First-principles data

formula, space group, system, functional, remark, result, measured
Ru3IrCo3, R3m, -, MACE-MPA-0 (machine-learned potential), -, formation enthalpy 0.15 eV atom⁻¹, -
Gd3Co2Zn, P4/mmm, -, hybrid DFT (HSE06), without LO-TO splitting, highest Γ-point phonon frequency 153 cm-1, -
Ta2SnO6, C2/c, "-4.5% biaxial strain in the (010) plane, other dimensions held", DFT (r2SCAN), doubtful, average electron effective mass 1.65 mₑ, -
gamma-TeO2, -, +2% [001] uniaxial strain, DFT-PBEsol, -, computed energy band gap 2.89 eV, unstrained TeO2 (amorphous): optical gap = 3.79 eV (UV optical absorption)